Simulation summary

LAK on r2SCAN geometries predicts that P42/mnm SnO2 containing 5.7×10²⁰ Hf atoms/cm³ in place of 2.08% of the Sn atoms (neutral dopants in a periodic supercell, undoped r2SCAN lattice parameters, without SOC) (remark: not checked against measurements) has a mean energy of the Hf d level in the conduction band (above the valence band edge) of 5.18 eV, a bottom of the Hf d level in the conduction band (above the valence band edge) of 5.05 eV, a top of the Hf d level in the conduction band (above the valence band edge) of 5.38 eV, a filling of the Hf d level in the conduction band of 0.0 % and a share on Hf of the Hf d level in the conduction band of 35 %.

HSE06 on r2SCAN geometries predicts that heavily doped InGaZnO4 (R3m) in which 3.1×10²¹ hafnium atoms per cm³ replace 25% of the indium atoms (host crystal with unmixed Ga and Zn layers at its undoped r2SCAN lattice constants, regularly spaced neutral dopants, without spin-orbit effects) (remark: not checked against measurements) has a mean energy of the Hf d level in the conduction band (above the valence band edge) of 5.88 eV, a bottom of the Hf d level in the conduction band (above the valence band edge) of 5.54 eV, a top of the Hf d level in the conduction band (above the valence band edge) of 6.00 eV, a filling of the Hf d level in the conduction band of 0.0 % and a share on Hf of the Hf d level in the conduction band of 39 %.